Calculated properties

Within DFT-LDA, CaSnCd2O4 (#6) (remark: doubtful: it includes the strain energy of another functional's geometry) is found to have a configurational energy (Pmm2 ordering taken as zero) of 36.33 meV atom⁻¹.
Al2In2NPAs2 (C2) was studied in PET-OMAD-S (machine-learned potential), where its configurational energy (Pmm2 ordering taken as zero) equals -36.48 meV atom⁻¹.
Within DFT (PBEsol), ordered Mg0.25Zn0.25Hg0.5Se0.25Te0.75 (#38) is found to have a configurational energy (Pmm2 ordering taken as zero) of 1.731 meV atom⁻¹.
Within DFT (PBEsol), ordered Cd0.5Hg0.5S0.5Se0.5 (#46) is found to have a configurational energy (Pmm2 ordering taken as zero) of -0.513 meV atom⁻¹.
Within PET-OMat-S+D3(BJ) (machine-learned potential), In2GaBP4 (Aem2) is found to have a configurational energy (Pmm2 ordering taken as zero) of -31.97 meV atom⁻¹.
Within r2SCAN+D3(BJ), BeZnSeTe (#46) is found to have a configurational energy (Pmm2 ordering taken as zero) of 2.749 meV atom⁻¹.
MoCu3RuNi3 (#38) was studied in HSE06 hybrid DFT (remark: doubtful: it includes the strain energy of another functional's geometry), where its configurational energy (Pmm2 ordering taken as zero) equals -152.4 meV atom⁻¹.
Within SevenNet-0 (machine-learned potential), Co6NiPd (#6) (Pm chemical order, 56% hetero-pairs) is found to have a configurational energy (Pmm2 ordering taken as zero) of -4.488 meV atom⁻¹.
Within vdW-DF-cx, AlGaSSe2 (#78) (remark: doubtful: it includes the strain energy of another functional's geometry) is found to have a configurational energy (Pmm2 ordering taken as zero) of 1.886 meV atom⁻¹.
Zn3HgSe4 (Fmm2) (Aem2 order) was studied in PBE0 (remark: doubtful: it includes the strain energy of another functional's geometry), where its configurational energy (Pmm2 ordering taken as zero) equals -3.017 meV atom⁻¹.